First-principles data

[binary-encounter-Bethe (BEB) theory on Hartree-Fock orbitals with an ωB97M-V threshold] gaseous Al(OMe), name: methoxoaluminium (remark: not checked against measurements): σ_max (total electron-impact ionization) = 7.55 Å², peak position of the electron-impact ionization cross section = 67 eV
[binary-encounter-Bethe (BEB) theory on Hartree-Fock orbitals with an ωB97M-V threshold] gaseous C2F3I, name: trifluoroiodoethylene (remark: not checked against measurements): σ_max (total electron-impact ionization) = 10.1 Å², peak position of the electron-impact ionization cross section = 86 eV
[binary-encounter-Bethe (BEB) theory on Hartree-Fock orbitals with an ωB97M-V threshold] gaseous CoF2, name: cobalt difluoride (remark: not checked against measurements; Hartree-Fock's electronic state may differ from DFT's): σ_max (total electron-impact ionization) = 4.99 Å², peak position of the electron-impact ionization cross section = 127 eV
[binary-encounter-Bethe (BEB) theory on Hartree-Fock orbitals with an ωB97M-V threshold] gaseous SiEt4, name: tetraethylsilane (remark: not checked against measurements): σ_max (total electron-impact ionization) = 25.9 Å², peak position of the electron-impact ionization cross section = 72 eV
[binary-encounter-Bethe (BEB) theory on Hartree-Fock orbitals with an ωB97M-V threshold] gaseous Co2(CO)8, name: dicobalt octacarbonyl (remark: not checked against measurements; its ionization threshold is unsure; Hartree-Fock's electronic state may differ from DFT's): σ_max (total electron-impact ionization) = 24.8 Å², peak position of the electron-impact ionization cross section = 108 eV
[binary-encounter-Bethe (BEB) theory on Hartree-Fock orbitals with an ωB97M-V threshold] gaseous BMe(OH2), name: aqua(methyl)boron (remark: not checked against measurements): σ_max (total electron-impact ionization) = 7.37 Å², peak position of the electron-impact ionization cross section = 76 eV
[binary-encounter-Bethe (BEB) theory on Hartree-Fock orbitals with an ωB97M-V threshold] gaseous In(NHMe)3, name: tris(methylamido)indium (remark: not checked against measurements): σ_max (total electron-impact ionization) = 20.1 Å², peak position of the electron-impact ionization cross section = 77 eV
[binary-encounter-Bethe (BEB) theory on Hartree-Fock orbitals with an ωB97M-V threshold] gaseous InH2(OSiMe3), name: dihydrido(trimethylsiloxo)indium (remark: not checked against measurements): σ_max (total electron-impact ionization) = 18.1 Å², peak position of the electron-impact ionization cross section = 75 eV
[binary-encounter-Bethe (BEB) theory on Hartree-Fock orbitals with an ωB97M-V threshold] gaseous Si(NCO), name: (isocyanato)silicon (remark: not checked against measurements): σ_max (total electron-impact ionization) = 7.64 Å², peak position of the electron-impact ionization cross section = 72 eV
[binary-encounter-Bethe (BEB) theory on Hartree-Fock orbitals with an ωB97M-V threshold] gaseous InMe2(NCO), name: (isocyanato)dimethylindium (remark: not checked against measurements): σ_max (total electron-impact ionization) = 13.7 Å², peak position of the electron-impact ionization cross section = 83 eV
[binary-encounter-Bethe (BEB) theory on Hartree-Fock orbitals with an ωB97M-V threshold] gaseous CoCl2(NCMe), name: (acetonitrile)dichlorocobalt (remark: not checked against measurements; Hartree-Fock's electronic state may differ from DFT's): σ_max (total electron-impact ionization) = 14.8 Å², peak position of the electron-impact ionization cross section = 78 eV
[binary-encounter-Bethe (BEB) theory on Hartree-Fock orbitals with an ωB97M-V threshold] gaseous YCl3(CO), name: carbonyltrichloroyttrium (remark: not checked against measurements; Hartree-Fock's electronic state may differ from DFT's): σ_max (total electron-impact ionization) = 15.3 Å², peak position of the electron-impact ionization cross section = 74 eV
[binary-encounter-Bethe (BEB) theory on Hartree-Fock orbitals with an ωB97M-V threshold] gaseous PtCl(CO), name: carbonylchloroplatinum (remark: not checked against measurements; Hartree-Fock's electronic state may differ from DFT's): σ_max (total electron-impact ionization) = 11.3 Å², peak position of the electron-impact ionization cross section = 79 eV
[binary-encounter-Bethe (BEB) theory on Hartree-Fock orbitals with an ωB97M-V threshold] gaseous VO(OMe)2, name: dimethoxooxovanadium (remark: not checked against measurements; its ionization threshold is unsure; Hartree-Fock's electronic state may differ from DFT's): σ_max (total electron-impact ionization) = 13.0 Å², peak position of the electron-impact ionization cross section = 90 eV
[binary-encounter-Bethe (BEB) theory on Hartree-Fock orbitals with an ωB97M-V threshold] gaseous SnF(NH2)3, name: triamidofluorotin (remark: not checked against measurements): σ_max (total electron-impact ionization) = 11.6 Å², peak position of the electron-impact ionization cross section = 82 eV
[binary-encounter-Bethe (BEB) theory on Hartree-Fock orbitals with an ωB97M-V threshold] gaseous Ti(MeCp)Cl3, name: trichloro(methylcyclopentadienyl)titanium (remark: not checked against measurements; Hartree-Fock's electronic state may differ from DFT's): σ_max (total electron-impact ionization) = 24.3 Å², peak position of the electron-impact ionization cross section = 75 eV
[binary-encounter-Bethe (BEB) theory on Hartree-Fock orbitals with an ωB97M-V threshold] gaseous TaOCl, name: chlorooxotantalum (remark: not checked against measurements; Hartree-Fock's electronic state may differ from DFT's; a ground state's spin is unsure; spin-contaminated; lacks the spin-orbit correction): σ_max (total electron-impact ionization) = 9.14 Å², peak position of the electron-impact ionization cross section = 72 eV
[binary-encounter-Bethe (BEB) theory on Hartree-Fock orbitals with an ωB97M-V threshold] gaseous Si(NSi2H6), name: (disilylamido)silicon (remark: not checked against measurements): σ_max (total electron-impact ionization) = 13.7 Å², peak position of the electron-impact ionization cross section = 60 eV
[binary-encounter-Bethe (BEB) theory on Hartree-Fock orbitals with an ωB97M-V threshold] gaseous GaCl2Br, name: bromodichlorogallium (remark: not checked against measurements): σ_max (total electron-impact ionization) = 12.1 Å², peak position of the electron-impact ionization cross section = 70 eV
[binary-encounter-Bethe (BEB) theory on Hartree-Fock orbitals with an ωB97M-V threshold] gaseous Ru(PH3), name: (phosphine)ruthenium (remark: not checked against measurements; Hartree-Fock's electronic state may differ from DFT's; a species has a lower, rearranged form): σ_max (total electron-impact ionization) = 10.3 Å², peak position of the electron-impact ionization cross section = 63 eV
[binary-encounter-Bethe (BEB) theory on Hartree-Fock orbitals with an ωB97M-V threshold] gaseous InOI, name: iodooxoindium (remark: not checked against measurements): σ_max (total electron-impact ionization) = 10.6 Å², peak position of the electron-impact ionization cross section = 71 eV
[binary-encounter-Bethe (BEB) theory on Hartree-Fock orbitals with an ωB97M-V threshold] gaseous Ir(O2CH)3, name: tris(formato)iridium (remark: not checked against measurements; Hartree-Fock's electronic state may differ from DFT's): σ_max (total electron-impact ionization) = 17.8 Å², peak position of the electron-impact ionization cross section = 97 eV
[binary-encounter-Bethe (BEB) theory on Hartree-Fock orbitals with an ωB97M-V threshold] gaseous Cu(CNMe), name: (methyl isocyanide)copper (remark: not checked against measurements; Hartree-Fock's electronic state may differ from DFT's): σ_max (total electron-impact ionization) = 9.52 Å², peak position of the electron-impact ionization cross section = 78 eV
[binary-encounter-Bethe (BEB) theory on Hartree-Fock orbitals with an ωB97M-V threshold] gaseous PbF, name: lead monofluoride (remark: not checked against measurements; too low, as an outer core shell is left out): σ_max (total electron-impact ionization) = 4.87 Å², peak position of the electron-impact ionization cross section = 68 eV
[binary-encounter-Bethe (BEB) theory on Hartree-Fock orbitals with an ωB97M-V threshold] gaseous Fe(NO), name: nitrosyliron (remark: not checked against measurements; its ionization threshold is unsure; Hartree-Fock's electronic state may differ from DFT's; a ground state's spin is unsure; spin-contaminated): σ_max (total electron-impact ionization) = 6.40 Å², peak position of the electron-impact ionization cross section = 82 eV
[binary-encounter-Bethe (BEB) theory on Hartree-Fock orbitals with an ωB97M-V threshold] gaseous AlCl3(NMe3), name: trichloro(trimethylamine)aluminium (remark: not checked against measurements): σ_max (total electron-impact ionization) = 21.2 Å², peak position of the electron-impact ionization cross section = 74 eV
[binary-encounter-Bethe (BEB) theory on Hartree-Fock orbitals with an ωB97M-V threshold] gaseous HfO(OH), name: hydroxooxohafnium (remark: not checked against measurements; Hartree-Fock's electronic state may differ from DFT's): σ_max (total electron-impact ionization) = 7.75 Å², peak position of the electron-impact ionization cross section = 78 eV
[binary-encounter-Bethe (BEB) theory on Hartree-Fock orbitals with an ωB97M-V threshold] gaseous AsH(NHMe)2, name: bis(methylamino)arsine (remark: not checked against measurements): σ_max (total electron-impact ionization) = 14.4 Å², peak position of the electron-impact ionization cross section = 73 eV
[binary-encounter-Bethe (BEB) theory on Hartree-Fock orbitals with an ωB97M-V threshold] gaseous Ga(CF3), name: (trifluoromethyl)gallium (remark: not checked against measurements): σ_max (total electron-impact ionization) = 7.34 Å², peak position of the electron-impact ionization cross section = 104 eV
[binary-encounter-Bethe (BEB) theory on Hartree-Fock orbitals with an ωB97M-V threshold] gaseous Me-amd, name: the neutral radical of the N,N'-dimethylacetamidinato ligand: σ_max (total electron-impact ionization) = 13.5 Å²
[binary-encounter-Bethe (BEB) theory on Hartree-Fock orbitals with an ωB97M-V threshold] gaseous SiI4, name: silicon tetraiodide (remark: not checked against measurements): σ_max (total electron-impact ionization) = 23.4 Å², peak position of the electron-impact ionization cross section = 54 eV
[binary-encounter-Bethe (BEB) theory on Hartree-Fock orbitals with an ωB97M-V threshold] gaseous PdO(OH), name: hydroxooxopalladium (remark: not checked against measurements; its ionization threshold is unsure; Hartree-Fock's electronic state may differ from DFT's): σ_max (total electron-impact ionization) = 7.52 Å², peak position of the electron-impact ionization cross section = 98 eV